According to rev-vdW-DF2, SiH4* → SiH3* + H* on Ir(111) precovered with 7.8 Si/nm² (supercell area of 1.03 nm²) (remark: not checked against measurements) has a reaction energy (each species adsorbed separately) of -0.98 eV.

At the optB88-vdW//r2SCAN+rVV10 level, the reaction MoO2Cl2 → MoO2Cl2* (between the inhibitors) at a full inhibitor layer of ethanethiol (bound by EtSH → C2H5S* + ½ H2; 5.9 per nm²), less one molecule per cell, on clean molybdenum (110) surface (surface cell area 1.54 nm²) (remark: not checked against measurements) shows a reaction energy (from the separated reactants to the adsorbed products) of -3.36 eV.

According to rev-vdW-DF2 on r2SCAN+rVV10 geometries, the reaction Al-O + H2S → Al-SH + H-O of one molecule with one Al-O bond in Al2O3 glass (at one 1.88 Å bond selected for low transition-state and product energies, attacked Al coordinated by 5 O, leaving O by 3 Al, Al–O–Al angles of 94° and 131° to the breaking bond) (remark: the same calculation in r2SCAN+rVV10 missed its lab check on reaction energies; a learned potential made the glass; other bonds change too; the search is unsure in glasses with a metal; the attacked bond doesn't fully break) has a reaction energy (from the free gas and the empty glass, negative if favourable) of 0.32 eV.

At the RPBE//rev-vdW-DF2 level, the splitting of surface-bound SiHI into surface-bound SiI and one hydrogen adatom on the silicon/titanium-terminated (131) face of C54 TiSi2 (a-axis shortest, c-axis longest) (remark: not checked against measurements; the surface itself rearranges) shows a reaction energy (each species adsorbed separately) of 0.75 eV.